Simulation summary

## Cu2Ta4O11 (space group P-1)
r2SCAN results
density: 8.09 g/cm³
energy above competing phases: 59 meV/atom
cohesive energy: 6.75 eV/atom

## CuAl2-type dichromium boride, (332) surface plane, NSP calculation
r2SCAN results
work function: 4.7 eV
experimental value: Cr2B (phase not stated): work function = 2.58 eV (298 K)

## Sr3Ni2O6 (space group R-3c)
r2SCAN results
formation energy: -2.2 eV per atom

## Sc₂TeS (space group R3m)
r²SCAN+rVV10 results
volume: 21 Å³ per atom

## Zr₂₈CuC₂₄ (space group R-3), NSP calculation
r2SCAN results
volume: 14 Å³ per atom

## CaS (calcium monosulfide) (space group P6₃/mmc), (11-20) surface plane
r2SCAN results
surface energy: 1.0 J/m²

## Ba7Ru8O32 (space group P1)
r2SCAN results
remark: the magnetic order is undecided
largest atomic moment: 0.79 μB
magnetisation: 0.08 T
size of the spin polarisation at Fermi level: 84 %
lead of parallel spins over the best other order: -1 meV per magnetic atom

## Hf₈Ge₄Si₆SbTe (space group Amm2)
r2SCAN results
mean surface energy of the equilibrium shape: 0.67 J/m²
share of the equilibrium shape on its main form of face: 67 %
flatness of the equilibrium shape: 4.2
elongation of the equilibrium shape: 1.06
sphericity of the equilibrium shape: 0.66
formation energy of a 5 nm particle: -0.532 eV per atom

## Sr₂Ca₄Bi₂MgSiO₆ (space group Cmcm)
r2SCAN results
bulk modulus: 57 GPa

## Cs₂BaSrI₆ (space group P2₁/c)
HSE06 results
theoretical least direct gap: 5.12 eV

## WAs₂S₂ (space group Pc)
r²SCAN+rVV10 results
magnetic moment: 0.0 μB per atom

## RbZnAlF6 (space group Pnma)
a fit to the RPA's screening (on r²SCAN's bands) results
inverse range of the screening: 1.46 Å⁻¹

## Mg₃Si₄O₁₀F₂ (space group Cc)
r²SCAN+rVV10 results
density: 2.88 g/cm³
energy above competing phases: -9 meV/atom
cohesive energy: 6.12 eV/atom

## BaCa(O₂)₂ (space group C2/m)
r2SCAN results
shear modulus: 40 GPa
Young's modulus: 101 GPa

## Li₂Cu₂SiTe₄ (space group Pnma)
r2SCAN results
formation energy: -0.5 eV per atom

## Ag₈Ru₈O₂₇ (space group P-4m2)
r2SCAN results
density: 6.77 g/cm³
energy above competing phases: 26 meV/atom
cohesive energy: 4.21 eV/atom
states at Fermi level: 0.39 per eV per atom

## Li₆Bi₇Te₁₄ (space group P-3m1), (0001) surface plane
r²SCAN+rVV10 results
work function: 5.7 eV

## Ba₃Ge₂Si₂Te (space group Cm)
r²SCAN+rVV10 results
theoretical band gap: 1.1 eV

## Mg₆GaO₈ (space group Fm-3m)
r2SCAN results
magnetic moment: 0.1 μB per atom

## KNbTeO₆ (space group P4₁)
r2SCAN results
theoretical least direct gap: 2.77 eV

## Al₂TaSe₄ (space group P-3m1), (10-11) surface plane
r²SCAN+rVV10 results
remark: perhaps lowered by a distortion
surface energy: 0.2 J/m²

## Co13Ir2 (space group P-1), (1-21) surface
r2SCAN results
adsorption energy of H by r2SCAN: -0.64 eV
adsorption energy of S by r2SCAN: -1.98 eV
adsorption energy of H less that of S by r2SCAN: 1.34 eV

## LiSr2SiH (space group P63/mmc)
HSEsol results
theoretical least direct gap: 1.12 eV
density: 3.10 g/cm³
energy above competing phases: 99 meV/atom

## Ni20Al3B6 (space group Fm-3m)
r2SCAN results
density: 7.85 g/cm³
energy above competing phases: -18 meV/atom
cohesive energy: 5.24 eV/atom
states at Fermi level: 0.45 per eV per atom

## KCdP (space group P63/mmc)
r2SCAN results
density: 3.65 g/cm³
energy above competing phases: -91 meV/atom
cohesive energy: 2.26 eV/atom

## Na2MgGeO4 (space group Pc)
HSE06 results
volume: 13 Å³ per atom

## Cr2Mo3O12 (space group R-3c)
r²SCAN+U results
density: 3.35 g/cm³
energy above competing phases: -20 meV/atom

## PbAl₂O₄ (lead aluminate) (space group Cm)
r2SCAN results
energy above competing phases: 51 meV/atom

## Pb₃Hf₂O₁₀ (space group P2₁/c), (011) surface plane
r2SCAN results
surface energy: 1.2 J/m²

## TaVC2 (space group I41/amd)
r2SCAN results
volume: 10 Å³ per atom

## Ca₄MgTeSe₄ (space group I4/m)
r²SCAN+rVV10 results
density: 4.02 g/cm³
energy above competing phases: 42 meV/atom
cohesive energy: 4.44 eV/atom

## AlN (space group Fm-3m)
r²SCAN+rVV10 results
formation energy: -1.5 eV per atom
experimental value: AlN (P63mc): formation enthalpy = -1.66 eV/atom (298 K)